DFT results

## Cr-Rh compound CrRh3 (space group Pm-3m, #221), point defect Pt_Rh, with 16.7% platinum
r2SCAN+SOC results
density of states within about 0.4 eV of the Fermi level: 1.041 states/eV per atom
net spin moment of the cell: 3.716 μB
largest spin moment on one atom: 2.874 μB
largest orbital moment on one atom, in size: 0.068 μB

## MnRhSb (manganese rhodium antimonide) (space group F-43m, #216), (110) facet, 4.2 Å thick film
PBEsol results
surface energy: 1.38 J/m²

## CsNaTiO3 (cesium sodium titanium oxide) (space group Cmcm, #63)
DD-RSH-CAM results
calculated widest gap near the Fermi level: 7.288 eV
calculated gap between filled and empty levels: 7.288 eV

## Sc-Co-Zn compound Sc3CoZn2 (space group P4/mmm, #123)
BEEF-vdW results
remark: doubtful: it includes the strain energy of another functional's geometry
formation energy: -0.36 eV per atom

## Pd5Sn (space group C2/m), Pt substituting for Pd (site 3 of 3), 1 in 30
PBEsol results
substitution energy: 0.15 eV

## Cs2Ca2PAs (space group P4mm, #99), point defect Bi_P, with 12.5% bismuth
HSE06 results
calculated widest gap near the Fermi level: 2.146 eV
calculated gap between filled and empty levels: 2.146 eV

## MnB3 (manganese boride) (space group C2/m, #12)
r2SCAN results
formation energy: -0.17 eV per atom

## CaPt5Sb (calcium platinum antimonide) (space group P-1, #2)
OFR2 results
density of states within about 0.4 eV of the Fermi level: 0.608 states/eV per atom

## ThCr2Si2-type GdIr2Si2(100) surface, 8.1 Å thick film
r2SCAN results
remark: not the ground state
work function: 4.42 eV

## Sc-Ag-Zn compound ScAg2Zn (space group Cmcm, #63)
r2SCAN results
lattice constant a: 5.887 Å
lattice constant b: 10.41 Å
lattice constant c: 4.632 Å
density: 7.628 g/cm³
mean distance to the nearest neighbour: 2.855 Å
shortest distance between two atoms: 2.833 Å

## Sc-Fe compound ScFe3 (space group R-3m, #166), point defect Al_Fe (site 2 of 3), with 11.1% aluminum
PBEsol+DMFT results
largest lasting moment of a d shell in the paramagnet: 1.249 μB
largest instantaneous moment of a d shell: 2.147 μB

## Sr-Pt-Au-Ga compound Sr2Pt3AuGa4 (space group C222, #21)
r2SCAN+SOC results
density of states within about 0.4 eV of the Fermi level: 0.467 states/eV per atom

## hafnium disilicide (space group C2/c, #15), point defect Ni_Hf, 1 out of 10
PBEsol results
substitution energy: 2.47 eV

## Ba-Zn-Sn compound Ba2ZnSn (space group P21/m, #11), (010) facet, 7.2 Å thick film
r2SCAN results
ionization potential: 2.73 eV

## Al4TeS5 (space group Imm2)
OFR2 results
remark: doubtful
hole mass (harmonic mean over directions): 2.318 m_e

## W3PN2 (space group P-62c)
r2SCAN results
volume: 11.8 Å³ per atom

## Pd-Al compound Pd3Al (space group I4/mcm, #140)
MS-PBEl results
density of states within about 0.4 eV of the Fermi level: 0.590 states/eV per atom

## BaGe3Se4 (space group Pm)
LDA results
calculated widest gap near the Fermi level: 0.535 eV
calculated gap between filled and empty levels: 0.535 eV

## BaSr3Pd (space group Cmc21), (110) surface, 7.4 Å film
r2SCAN results
work function: 2.26 eV

## Hf-V-Ga compound HfVGa, slab model of the (100) surface, thickness t ≈ 9 Å (ordered-cell indices)
PBEsol results
work function: 3.98 eV

## Hg2Tl4SeO (space group P2/m)
HSE06 results
calculated band gap: 0.00 eV

## PdTl2F6 (palladium thallium fluoride) (space group Fm-3m, #225), point defect Sn_Tl, 1 out of 8
PBEsol results
net spin moment of the cell: 1 μB
largest spin moment on one atom: 0.563 μB

## inverse spinel nickel ferrite (space group Imma, #74), point defect Co_Ni, 1 out of 4
EV93 results
remark: doubtful: the moment doesn't fit the electron count, so bands are partly filled on this k-mesh
net spin moment of the cell: 40.41 μB
largest spin moment on one atom: 3.984 μB

## Mg4Rh5Ge (magnesium rhodium germanide) (space group P4/mmm, #123), (110) facet, 4.3 Å thick film
HSE06 results
density of states within about 0.2 eV of the Fermi level: 0.645 states/eV per atom

## Ti-Ru-Ni-Al compound Ti2RuNi2Al5 (space group P4/mmm, #123), (101) facet, 8.6 Å thick film
HSE06 results
remark: doubtful: it includes the strain energy of another functional's geometry
surface energy: 2.41 J/m²

## Hf2AlN (hafnium aluminum nitride) (space group R-3m, #166), (11-20) facet, 9.5 Å thick film
HISS results
remark: doubtful: it includes the strain energy of another functional's geometry
surface energy: 2.07 J/m²

## La2InGe2 (lanthanum indium germanide) (space group P4/mbm, #127)
r2SCAN results
lattice constant a: 7.712 Å
lattice constant c: 4.455 Å

## Sr2RhPt3Si4 (strontium rhodium platinum silicide) (space group P-4m2, #115), point defect La_Sr, 1 out of 8
PBEsol results
density of states within about 0.4 eV of the Fermi level: 0.471 states/eV per atom

## Ga4AlN3P2(100) surface (space group C2, #5), 3.8 Å thick film
HISS results
ionization potential: 5.16 eV

## HfZrC2 (hafnium zirconium carbide) (space group P3m1, #156)
r2SCAN+rVV10 results
density of states within about 0.4 eV of the Fermi level: 0.131 states/eV per atom

## Ga8P7As (space group R3, #146), point defect Sn_P (site 3 of 3), 1 out of 14
r2SCAN results
calculated gap between filled and empty levels: 0.000 eV

## Au4InP10 (gold indium phosphide) (space group R3m, #160), point defect V_Au^0 (3-fold site), 30-atom host supercell
r2SCAN results
mean outward shift of the defect site's first shell of neighbours: -0.086 Å
largest shift of a host atom: 0.404 Å